Calculated properties

According to PBEsol+D3(BJ), monoclinic Ca2Cd2P3 (No. 12) (remark: doubtful: it includes the strain energy of another functional's geometry) has a ΔH_f of -0.74 eV atom⁻¹.
At the HSE06 level, the (110) surface of Cd2SSe (I-42d) (8.4 Å film) shows an electron affinity χ of 4.01 eV.
At the LDA level, orthorhombic ZrTi2Co2Si3 (No. 63) (remark: doubtful: it includes the strain energy of another functional's geometry) shows a ΔH_mix relative to Zr3Co2Si3 (Cmcm) and Ti3Co2Si3 (Cmcm) of 6.098 meV/atom.
According to PBEsol+D3(BJ), the (100) surface plane of tetragonal BaMgAg (No. 139) (t_film = 4.7 Å) (remark: doubtful: it includes the strain energy of another functional's geometry) has a specific surface energy of 0.77 J/m².
According to r²SCAN, a neutral Nb-on-Cu antisite in tetragonal Nb2MoCu (No. 123) (32-atom supercell, elemental reference states) has an energy of formation of 0.27 eV.
According to BLYP, a neutral Rh-on-Pt antisite in orthorhombic Rh2Pt (No. 62) (24-atom simulation cell, Rh-rich chemical potentials) (remark: doubtful: it includes the strain energy of another functional's geometry) has an energy of formation of -0.02 eV.
At the PBEsol+DMFT level, tetragonal Zr2TaRh (No. 123) shows a largest lasting magnetic moment of any d shell in the paramagnetic regime of 0.055 μ_B and a largest instantaneous d-shell magnetic moment of 1.218 μ_B.
According to r²SCAN, B-type scandium(III) oxide has a lattice constant a of 13.24 Å, a cell length b of 3.192 Å and a c-axis length of 7.995 Å.
According to HSE06+D3, a sheet of ZrSn2S6 (P-31m) (1 layer) has a calculated energy band gap of 1.91 eV.
According to HSE06, a Cs atom occupying a Rb lattice site in trigonal ordered Rb0.5K0.5PbAs (No. 156) (on 1 of 4 sublattice sites) has a calculated maximum bandgap in the neighbourhood of the Fermi energy of 0.659 eV and a calculated ε(lowest unoccupied) − ε(highest occupied) of 0.659 eV.
According to PBEsol, hexagonal ScCo6Ge4Si2 (No. 191) has an average DOS within approximately ±0.4 eV of the Fermi level of 0.649 states/eV per atom, an isotropic shear modulus μ (Hill approximation) of 120.0 GPa, a VRH Young's modulus of 298.4 GPa, an elastic stiffness constant C11 of 345.5 GPa, an elastic stiffness constant C12 of 101.1 GPa and an elastic stiffness constant C13 of 99.20 GPa.
At the PBEsol level, Sb substituting for Po in Rb2PoBr6 (Fm-3m) (1 in 4) shows a total spin moment m_s of the cell of 0.995 μ_B and a highest spin moment of any atom of 0.169 μ_B.
At the PBEsol level, the (100) surface of HfNb2TiO8 (Imm2) (10.1 Å film) (remark: doubtful: a label or description may not fit the structure that was computed) shows a specific surface energy of 0.82 J/m².
At the LDA level, the (110) surface plane of tetragonal AuPb3 (No. 121) (t_film = 8.5 Å) (remark: doubtful: it includes the strain energy of another functional's geometry) shows a specific surface energy of 0.62 J/m².
According to PBEsol, Ag2TeI4 (I4/m) has a lowest Γ-point phonon frequency excluding acoustic modes (imaginary reported as negative) of 34.38 cm^-1, an average ε_∞ of 7.296 and a static refractive index n(0) averaged over directions of 2.701.
According to r²SCAN+rVV10, a C atom occupying a N lattice site in antiperovskite La3InN (No. 221) (25% C-doped) has an average DOS within approximately ±0.4 eV of the Fermi level of 0.473 states/eV per atom.
According to PBEsol, Hf3NiO (Cmcm) has a ΔH_f of -1.34 eV atom⁻¹.
At the HSE06 level, the (110) surface plane of tetragonal Mg5La2Y (No. 139) (t_film = 10.3 Å) (remark: doubtful: it includes the strain energy of another functional's geometry) shows a specific surface energy of 0.86 J/m².
According to HISS, the (110) surface plane of tetragonal TiNb2CN2 (No. 139) (t_film = 6.5 Å) has a WF of 2.84 eV.
According to PBEsol, SrMgPt2Si2 (P-3m1) has an incompressibility of 98 GPa.
At the TM level, a neutral O vacancy (next to 2 Mg and 4 Zn) in MgZn3O4 (I4/mmm) (40-atom cell, from the pure elements) (remark: doubtful: it includes the strain energy of another functional's geometry) shows an energy of formation of 4.89 eV.
At the SevenNet-l3i5 (machine-learned potential) level, the (101) surface plane of tetragonal Y2ScCu3 (No. 123) (t_film = 12.7 Å) shows a specific surface energy of 1.09 J/m².
At the PBEsol level, trigonal NiAl (nickel monoaluminide) (No. 164) (remark: doubtful: a missing or small moment may come from starting with too little spin, or none) shows an average DOS within approximately ±0.4 eV of the Fermi level of 1.133 states/eV per atom.
According to PET-OMAD-S+D3(BJ) (machine-learned potential), monoclinic Hf4SnS10 (No. 12) has an isotropic shear modulus μ (Hill approximation) of 30.44 GPa, a VRH Young's modulus of 75.11 GPa and a Hill-averaged Poisson ratio of 0.234.
At the vdW-DF2 level, a neutral Sb-on-Ga antisite in tetragonal Ga2AlPSb2 (No. 119) (30-atom supercell, elemental reference states) (remark: doubtful: it includes the strain energy of another functional's geometry) shows an energy of formation of 1.95 eV.
According to PET-MAD-S 1.6+D3(BJ) (machine-learned potential), the (100) surface plane of tetragonal FrCdP (No. 129) (t_film = 20.2 Å) has a specific surface energy of 0.48 J/m².
At the r²SCAN+rVV10 level, orthorhombic CdSn7O8 (No. 25) shows a lattice constant a of 3.765 Å, a cell length b of 15.17 Å and a c-axis length of 4.697 Å.
According to HISS, ScPt5Pd2 (I4/mmm) has an average DOS within approximately ±0.4 eV of the Fermi level of 0.615 states/eV per atom.
At the HSE06 level, the (10-10) surface plane of hexagonal NbCo (No. 194) (t_film = 8.6 Å) shows a calculated energy band gap of 0.00 eV.
According to PBEsol, orthorhombic Co3Ga2Ge2 (No. 71) has a lattice constant a of 3.888 Å, a cell length b of 4.026 Å and a c-axis length of 11.46 Å.
At the r²SCAN level, HfZr5C4N2 (C2/m) shows a ρ of 7.767 g/cm³, a mean nearest-neighbour distance of 2.311 Å, a lattice constant a of 17.12 Å, a cell length b of 3.296 Å, a c-axis length of 5.711 Å and an angle between the a and c axes of the conventional cell of 109.5 deg.
According to PET-OMAD-S (machine-learned potential), orthorhombic SrMgSn (No. 62) has a ΔH_f of -0.61 eV atom⁻¹.